Computed values

Calculations on an ordered monolayer of the silanetriol C8H20O3Si (O-H* + R-Si(OH)3 → O-Si(OH)2R* + H2O, R = octyl) on hydroxylated m-HfO2(-111) surface, 2.3 terminal OH groups and 2.3 bridging OH groups per nm² (coverage 2.29 molecules nm⁻², 1 per surface cell) with optB88-vdW on rev-vdW-DF2 geometries (remark: not checked against measurements; the silanes aren't cross-linked; protons moved, so the layer isn't quite the equation's product; includes a rearrangement of the surface) yield a grafting energy per molecule from the vapour onto the ungrafted surface (favourable when negative) of -2.46 eV.
Calculations on an ordered monolayer of the phosphonic acid C11H25O4P (R-PO(OH)2 → RPO3H* + ½ H2, R = 11-hydroxyundecyl) on bare TiN(100) (4.48 molecules per nm², 2 per cell) with r2SCAN+rVV10 on rev-vdW-DF2 geometries (remark: not checked against measurements) yield a grafting energy per molecule from the vapour onto the ungrafted surface (favourable when negative) of -4.40 eV and a work function Φ of the uncoated substrate of 2.78 eV.
With rev-vdW-DF2, we obtain for an ordered monolayer of the phosphonic acid C12H11O3P (R-PO(OH)2 → RPO3H* + ½ H2, R = biphenyl-4-yl) on clean Rh(111) (coverage 4.02 molecules nm⁻², 2 per surface cell) (remark: not checked against measurements) a grafting energy per molecule from the vapour onto the ungrafted surface (favourable when negative) of -2.27 eV, a reaction energy per unit area relative to the uncoated surface and gas-phase molecules (negative = favorable) of -9.1 eV/nm² and a work function Φ of the uncoated substrate of 5.45 eV.
Calculations on an ordered monolayer of the phosphonic acid C12H27O3P (R-PO(OH)2 → RPO3H* + H*, R = dodecyl, H* on a surface anion) on bare monoclinic ZrO2(001) (2.48 molecules per nm², 2 per cell) with optB88-vdW on rev-vdW-DF2 geometries (remark: not checked against measurements; the surface may rebuild to a lower form; protons moved, so the layer isn't quite the equation's product; includes a rearrangement of the surface) yield a grafting energy per molecule from the vapour onto the ungrafted surface (favourable when negative) of -4.90 eV.
With optB88-vdW on rev-vdW-DF2 geometries, we obtain for an ordered monolayer of the thiol C2H6S (R-SH → RS* + H*, R = ethyl, H* on a surface anion) on bare GaN(10-10) (4.06 molecules per nm², 2 per cell) (remark: not checked against measurements) a grafting energy per molecule from the vapour onto the ungrafted surface (favourable when negative) of -2.94 eV.
Calculations on an ordered monolayer of the sulfonic acid C8H18O3S (R-SO3H → RSO3* + ½ H2, R = octyl) on bare Pt(111) (3.75 molecules per nm², 1 per cell) with optB88-vdW on rev-vdW-DF2 geometries (remark: not checked against measurements) yield a grafting energy per molecule from the vapour onto the ungrafted surface (favourable when negative) of -1.41 eV.
Calculations on an ordered monolayer of the carboxylic acid C7H6O2 (R-COOH → RCOO* + H*, R = phenyl, H* on a surface anion) on bare α-Al2O3(1-102) (2.74 molecules per nm², 2 per cell) with rev-vdW-DF2 (remark: not checked against measurements) yield a grafting energy per molecule from the vapour onto the ungrafted surface (favourable when negative) of -3.16 eV and a reaction energy per unit area relative to the uncoated surface and gas-phase molecules (negative = favorable) of -8.7 eV/nm².
Calculations on an ordered monolayer of the thiol C10H5F17S (R-SH → RS* + ½ H2, R = 1H,1H,2H,2H-perfluorodecyl) on bare TiC(100) surface (coverage 3.57 molecules nm⁻², 2 per surface cell) with BEEF-vdW on rev-vdW-DF2 geometries (remark: not checked against measurements) yield a grafting energy per molecule from the vapour onto the ungrafted surface (favourable when negative) of -1.34 eV and a work function Φ of the uncoated substrate of 4.63 eV.
With r2SCAN+rVV10 on rev-vdW-DF2 geometries, we obtain for an ordered monolayer of the phosphonic acid C11H25O4P (R-PO(OH)2 → RPO3H* + ½ H2, R = 11-hydroxyundecyl) on bare NiAl(110) (3.46 molecules per nm², 2 per cell) (remark: not checked against measurements) a grafting energy per molecule from the vapour onto the ungrafted surface (favourable when negative) of -3.19 eV and a work function Φ of the uncoated substrate of 4.87 eV.
Calculations on an ordered monolayer of the carboxylic acid C12H24O3 (R-COOH → RCOO* + H*, R = 11-hydroxyundecyl, H* on a surface anion) on bare rutile SnO2(110) (2.33 molecules per nm², 1 per cell) with r2SCAN+rVV10 on rev-vdW-DF2 geometries (remark: not checked against measurements; sensitive to the slab's thickness) yield a grafting energy per molecule from the vapour onto the ungrafted surface (favourable when negative) of -3.79 eV.
With BEEF-vdW on rev-vdW-DF2 geometries, we obtain for an ordered monolayer of the thiol C12H26S (R-SH → RS* + H*, R = dodecyl, H* on a surface anion) on bare RuO2(110) (3.4 molecules per nm², 2 per cell) (remark: not checked against measurements; r2SCAN+rVV10's magnetism here may be an artefact; without spin, though the layer may be magnetic) a grafting energy per molecule from the vapour onto the ungrafted surface (favourable when negative) of -2.34 eV.
Calculations on an ordered monolayer of the phosphonic acid C11H23O3P (R-PO(OH)2 → RPO3H* + ½ H2, R = undec-10-enyl) on clean Al(111) (coverage 3.63 molecules nm⁻², 1 per surface cell) with rev-vdW-DF2 (remark: not checked against measurements; a thicker slab binds a little more weakly) yield a grafting energy per molecule from the vapour onto the ungrafted surface (favourable when negative) of -3.33 eV and a reaction energy per unit area relative to the uncoated surface and gas-phase molecules (negative = favorable) of -12.1 eV/nm².
With BEEF-vdW on rev-vdW-DF2 geometries, we obtain for an ordered monolayer of the silanetriol C6H3F5O3Si (O-H* + R-Si(OH)3 → O-Si(OH)2R* + H2O, R = pentafluorophenyl) on fully OH-capped 4H-SiC(0001) surface, one OH per topmost Si (coverage 3.05 molecules nm⁻², 1 per surface cell) (remark: not checked against measurements; on the hexagonally stacked one of this polytype's two terraces; the silanes aren't cross-linked) a grafting energy per molecule from the vapour onto the ungrafted surface (favourable when negative) of -0.24 eV.
With r2SCAN+rVV10 on rev-vdW-DF2 geometries, we obtain for an ordered monolayer of the phosphonic acid C12H27O3P (R-PO(OH)2 → RPO3H* + ½ H2, R = dodecyl) on bare θ-TaN(0001), Ta termination (coverage 4.48 molecules nm⁻², 1 per surface cell) (remark: not checked against measurements; the uncoated surface has a lower, rebuilt form) a grafting energy per molecule from the vapour onto the ungrafted surface (favourable when negative) of -4.27 eV.
Calculations on an ordered monolayer of the phosphonic acid C6H7O3P (R-PO(OH)2 → RPO3H* + ½ H2, R = phenyl) on clean Re(0001) (coverage 3.81 molecules nm⁻², 2 per surface cell) with optB88-vdW on rev-vdW-DF2 geometries (remark: not checked against measurements) yield a grafting energy per molecule from the vapour onto the ungrafted surface (favourable when negative) of -2.74 eV.
With BEEF-vdW on rev-vdW-DF2 geometries, we obtain for an ordered monolayer of the thiol C6H6S (R-SH → RS* + ½ H2, R = phenyl) on bare WC(0001), ending in W (4.55 molecules per nm², 2 per cell) (remark: not checked against measurements) a grafting energy per molecule from the vapour onto the ungrafted surface (favourable when negative) of -2.30 eV and a work function Φ of the uncoated substrate of 5.11 eV.